Computed values

SrPdInGa (R3m) was studied in r2SCAN meta-GGA, where its number of electrons in occupied 4d states per Pd atom equals 9.4, its centre of gravity of the occupied Pd 4d states with respect to the Fermi energy equals -3.18 eV, its number of electrons in occupied 5s states per In atom equals 1.3, its centre of gravity of the occupied In 5s states with respect to the Fermi energy equals -5.30 eV, its number of electrons in occupied 5p states per In atom equals 2.3 and its centre of gravity of the occupied In 5p states with respect to the Fermi energy equals -2.32 eV. Within r2SCAN+rVV10, Br6KRbTh (#163) is found to have a number of electrons in occupied 4p states per Rb atom of 6.0, an occupied Rb 4p band centre relative to the VBM of -8.85 eV, a number of electrons in occupied 3p states per K atom of 6.0, an occupied K 3p band centre relative to the VBM of -11.52 eV, a number of electrons in occupied 6d states per Th atom of 2.1 and a number of electrons in occupied 5f states per Th atom of 0.6. Within r2SCAN meta-GGA, SrAgPoF (P4/nmm) is found to have a number of electrons in occupied 4d states per Ag atom of 9.9, an occupied Ag 4d band centre relative to the VBM of -4.11 eV, a number of electrons in occupied 6p states per Po atom of 5.1, an occupied Po 6p band centre relative to the VBM of -2.22 eV, a number of electrons in occupied 2p states per F atom of 5.8 and an occupied F 2p band centre relative to the VBM of -6.21 eV. Within r2SCAN meta-GGA, CaGa4Pt2Y (#38) is found to have a number of electrons in occupied 4d states per Y atom of 2.1, a centre of gravity of the occupied Y 4d states with respect to the Fermi energy of -2.72 eV, a number of electrons in occupied 5d states per Pt atom of 9.0, a centre of gravity of the occupied Pt 5d states with respect to the Fermi energy of -3.64 eV, a number of electrons in occupied 4s states per Ga atom of 1.2 and a centre of gravity of the occupied Ga 4s states with respect to the Fermi energy of -6.62 eV. Al2Au5Cu5 (#12) was studied in r2SCAN meta-GGA, where its number of electrons in occupied 3d states per Cu atom equals 9.8, its centre of gravity of the occupied Cu 3d states with respect to the Fermi energy equals -2.95 eV, its number of electrons in occupied 5d states per Au atom equals 9.7, its centre of gravity of the occupied Au 5d states with respect to the Fermi energy equals -5.26 eV, its number of electrons in occupied 3p states per Al atom equals 2.6 and its centre of gravity of the occupied Al 3p states with respect to the Fermi energy equals -4.48 eV. Within r2SCAN meta-GGA, Pb2Pu (#141) is found to have a number of electrons in occupied 6p states per Pb atom of 2.3 and a centre of gravity of the occupied Pb 6p states with respect to the Fermi energy of -2.15 eV. YScZn2Sn2 (P63/mmc) was studied in r2SCAN meta-GGA, where its number of electrons in occupied 4d states per Y atom equals 2.1, its centre of gravity of the occupied Y 4d states with respect to the Fermi energy equals -2.47 eV, its number of electrons in occupied 3d states per Sc atom equals 2.1, its centre of gravity of the occupied Sc 3d states with respect to the Fermi energy equals -2.07 eV, its number of electrons in occupied 3d states per Zn atom equals 9.9 and its centre of gravity of the occupied Zn 3d states with respect to the Fermi energy equals -8.00 eV. Within r2SCAN meta-GGA, BaCa7Mg5 (#44) is found to have a number of electrons in occupied 5p states per Ba atom of 6.0 and a centre of gravity of the occupied Ba 5p states with respect to the Fermi energy of -14.43 eV. HfZrSnN (P-6m2) was studied in r2SCAN meta-GGA, where its number of electrons in occupied 5d states per Hf atom equals 2.8, its centre of gravity of the occupied Hf 5d states with respect to the Fermi energy equals -3.48 eV, its number of electrons in occupied 4d states per Zr atom equals 2.9, its centre of gravity of the occupied Zr 4d states with respect to the Fermi energy equals -2.93 eV, its number of electrons in occupied 5s states per Sn atom equals 1.4 and its centre of gravity of the occupied Sn 5s states with respect to the Fermi energy equals -8.07 eV. BiMgPd6 (#123) was studied in r2SCAN meta-GGA, where its number of electrons in occupied 4d states per Pd atom equals 9.4, its centre of gravity of the occupied Pd 4d states with respect to the Fermi energy equals -2.52 eV, its number of electrons in occupied 6s states per Bi atom equals 1.7, its centre of gravity of the occupied Bi 6s states with respect to the Fermi energy equals -11.13 eV, its number of electrons in occupied 6p states per Bi atom equals 2.9 and its centre of gravity of the occupied Bi 6p states with respect to the Fermi energy equals -4.63 eV. Within r2SCAN meta-GGA, Co3InB (Pm-3m) is found to have a number of electrons in occupied 2p states per B atom of 2.7 and a centre of gravity of the occupied B 2p states with respect to the Fermi energy of -4.52 eV. BaAu2Se2 (I41/amd) was studied in r2SCAN+rVV10, where its number of electrons in occupied 5p states per Ba atom equals 6.0, its occupied Ba 5p band centre relative to the VBM equals -12.70 eV, its number of electrons in occupied 5d states per Au atom equals 9.6, its occupied Au 5d band centre relative to the VBM equals -2.87 eV, its number of electrons in occupied 4p states per Se atom equals 5.0 and its occupied Se 4p band centre relative to the VBM equals -2.54 eV. Cs2KGaP2 (Ibam) was studied in r2SCAN+rVV10, where its number of electrons in occupied 4p states per Ga atom equals 2.0, its number of electrons in occupied 3p states per P atom equals 4.3 and its occupied P 3p band centre relative to the VBM equals -1.29 eV. Au3Ge4La2Rh (#115) was studied in r2SCAN meta-GGA, where its number of electrons in occupied 5d states per La atom equals 2.1, its centre of gravity of the occupied La 5d states with respect to the Fermi energy equals -2.70 eV, its number of electrons in occupied 4f states per La atom equals 0.2, its centre of gravity of the occupied La 4f states with respect to the Fermi energy equals -2.00 eV, its number of electrons in occupied 4d states per Rh atom equals 8.4 and its centre of gravity of the occupied Rh 4d states with respect to the Fermi energy equals -2.27 eV. Within r2SCAN+rVV10, BaIrGa (P4/nmm) is found to have a number of electrons in occupied 4p states per Ga atom of 2.5 and a centre of gravity of the occupied Ga 4p states with respect to the Fermi energy of -2.52 eV. Within r2SCAN meta-GGA, Cd3O6S (#2) is found to have a number of electrons in occupied 4d states per Cd atom of 9.9, an occupied Cd 4d band centre relative to the VBM of -6.35 eV, a number of electrons in occupied 3p states per S atom of 1.2, an occupied S 3p band centre relative to the VBM of -7.02 eV, a number of electrons in occupied 2p states per O atom of 5.1 and an occupied O 2p band centre relative to the VBM of -3.10 eV. CoGaRhV (#216) was studied in r2SCAN meta-GGA, where its number of electrons in occupied 4s states per Ga atom equals 1.2, its centre of gravity of the occupied Ga 4s states with respect to the Fermi energy equals -7.83 eV, its number of electrons in occupied 4p states per Ga atom equals 2.6 and its centre of gravity of the occupied Ga 4p states with respect to the Fermi energy equals -3.85 eV. Within r2SCAN+U, CuFeLaO6Zn (#7) is found to have a number of electrons in occupied 3d states per Zn atom of 9.9, an occupied Zn 3d band centre relative to the VBM of -4.76 eV, a number of electrons in occupied 3d states per Fe atom of 5.6, an occupied Fe 3d band centre relative to the VBM of -5.49 eV, a number of electrons in occupied 2p states per O atom of 4.9 and an occupied O 2p band centre relative to the VBM of -2.62 eV. C14H38N8NiO12 (P-1) was studied in r2SCAN+rVV10, where its number of electrons in occupied 2p states per N atom equals 3.6, its occupied N 2p band centre relative to the VBM equals -5.81 eV, its number of electrons in occupied 1s states per H atom equals 0.5, its occupied H 1s band centre relative to the VBM equals -6.68 eV, its number of electrons in occupied 3d states per Ni atom equals 8.3 and its occupied Ni 3d band centre relative to the VBM equals -1.99 eV. AgS (#63) was studied in r2SCAN meta-GGA, where its number of electrons in occupied 4d states per Ag atom equals 9.8, its centre of gravity of the occupied Ag 4d states with respect to the Fermi energy equals -3.78 eV, its number of electrons in occupied 3p states per S atom equals 4.6 and its centre of gravity of the occupied S 3p states with respect to the Fermi energy equals -3.70 eV. B2Ti2V (#127) was studied in r2SCAN meta-GGA, where its number of electrons in occupied 3d states per Ti atom equals 2.9, its centre of gravity of the occupied Ti 3d states with respect to the Fermi energy equals -2.02 eV, its number of electrons in occupied 3d states per V atom equals 3.8, its centre of gravity of the occupied V 3d states with respect to the Fermi energy equals -1.80 eV, its number of electrons in occupied 2p states per B atom equals 2.7 and its centre of gravity of the occupied B 2p states with respect to the Fermi energy equals -3.02 eV. Na2PaSnTe4 (P2/m) was studied in r2SCAN+rVV10, where its number of electrons in occupied 6d states per Pa atom equals 2.6, its number of electrons in occupied 5f states per Pa atom equals 1.8, its occupied Pa 5f band centre relative to the VBM equals -1.31 eV, its number of electrons in occupied 5s states per Sn atom equals 1.9, its occupied Sn 5s band centre relative to the VBM equals -6.29 eV and its number of electrons in occupied 5p states per Sn atom equals 1.8. AgLa4Ru2 (#1) was studied in r2SCAN meta-GGA, where its number of electrons in occupied 4d states per Ag atom equals 9.7 and its centre of gravity of the occupied Ag 4d states with respect to the Fermi energy equals -5.15 eV. Within r2SCAN meta-GGA, Ba2CoNPd (#123) is found to have a number of electrons in occupied 5p states per Ba atom of 6.0, a centre of gravity of the occupied Ba 5p states with respect to the Fermi energy of -13.41 eV, a number of electrons in occupied 3d states per Co atom of 7.6, a centre of gravity of the occupied Co 3d states with respect to the Fermi energy of -2.01 eV, a number of electrons in occupied 4d states per Pd atom of 9.7 and a centre of gravity of the occupied Pd 4d states with respect to the Fermi energy of -2.11 eV.